* RhPd6Pt12 (space group R-3): r2SCAN meta-GGA minimum Pt–Pt interatomic distance 2.75 Å, dNN(Pd–Pt) 2.76 Å, dNN(Rh–Pt) 2.76 Å
* UEu3O6 (space group R-3): r2SCAN meta-GGA dNN(U–O) 2.16 Å, dNN(Eu–O) 2.37 Å
* LaBi2O6 (space group P-31m): r2SCAN meta-GGA dNN(Bi–O) 2.17 Å, dNN(La–O) 2.48 Å
* SnSrBr4 (space group P2/m): r2SCAN+rVV10 dNN(Sn–Br) 2.99 Å, dNN(Sr–Br) 3.04 Å
* IrLaCa2 (space group Pnma): r2SCAN meta-GGA dNN(La–Ir) 2.67 Å, dNN(Ca–Ir) 3.02 Å
* C4H8N2O2S (space group P-1): r2SCAN+rVV10 dNN(H–N) 1.02 Å, dNN(C–H) 1.07 Å, dNN(O–N) 1.25 Å, dNN(C–N) 1.33 Å, dNN(C–S) 1.74 Å
* BiGaMg2 (space group P4/mmm): r2SCAN meta-GGA dNN(Mg–Bi) 3.14 Å, dNN(Mg–Ga) 3.14 Å
* Ni2Mn4GeSi (space group P-4m2): r2SCAN meta-GGA dNN(Mn–Ni) 2.51 Å, dNN(Ni–Si) 2.51 Å, minimum Mn–Mn interatomic distance 2.53 Å, dNN(Mn–Ge) 2.59 Å
* WTi3 (space group Cmcm): r2SCAN meta-GGA dNN(Ti–W) 2.69 Å, minimum Ti–Ti interatomic distance 2.77 Å
* C6H14N2O2Si (space group P-1): r2SCAN+rVV10 dNN(H–C) 1.09 Å, dNN(N–C) 1.28 Å, dNN(N–O) 1.44 Å, dNN(H–Si) 1.47 Å
* AmAg3F8 (space group C2/m): r2SCAN meta-GGA dNN(Am–F) 2.17 Å, dNN(Ag–F) 2.18 Å
* Gd2Co2Al (space group Immm): r2SCAN meta-GGA minimum Co–Co interatomic distance 2.30 Å, dNN(Co–Al) 2.57 Å, dNN(Gd–Co) 2.96 Å
* Sn3Pd4Ca2As (space group P-4m2): r2SCAN meta-GGA dNN(Pd–Sn) 2.61 Å, dNN(Pd–As) 2.64 Å, dNN(Ca–Pd) 3.44 Å
* Zn3RuBa (space group Imma): r2SCAN meta-GGA dNN(Ru–Zn) 2.45 Å, dNN(Ba–Zn) 3.47 Å
* InSb3Se6 (space group P2_1/m): r2SCAN+rVV10 dNN(Sb–Se) 2.59 Å, dNN(In–Se) 2.70 Å
* NbCo2Sr3O9 (space group C2): r2SCAN+U dNN(Co–O) 1.78 Å, dNN(Nb–O) 1.92 Å, dNN(Sr–O) 2.58 Å
* In3TaTi4 (space group I4/mmm): r2SCAN meta-GGA dNN(Ti–In) 2.84 Å, dNN(Ti–Ta) 2.84 Å
* TaPt2Cu2 (space group C2/m): r2SCAN meta-GGA minimum Cu–Cu interatomic distance 2.63 Å, dNN(Ta–Pt) 2.66 Å
* Al2AuSc (space group P4/mmm): r2SCAN meta-GGA dNN(Au–Al) 2.89 Å, dNN(Sc–Al) 2.89 Å
* AlTi2B2 (space group Cmmm): r2SCAN meta-GGA minimum B–B interatomic distance 1.76 Å, dNN(Ti–B) 2.33 Å, dNN(Al–B) 2.37 Å
* Mn4As3P (space group Pmm2): r2SCAN meta-GGA dNN(Mn–P) 2.51 Å, dNN(Mn–As) 2.54 Å
* BaMgAlGe2 (space group I-4m2): r2SCAN meta-GGA dNN(Al–Ge) 2.69 Å, dNN(Mg–Ge) 2.69 Å, dNN(Ba–Ge) 3.48 Å
* C16H20N2 (space group P2_1/c): r2SCAN+rVV10 dNN(C–H) 1.08 Å, dNN(C–N) 1.37 Å
* Al4RhY (space group Cmcm): r2SCAN meta-GGA dNN(Rh–Al) 2.38 Å, minimum Al–Al interatomic distance 2.62 Å, dNN(Y–Al) 3.00 Å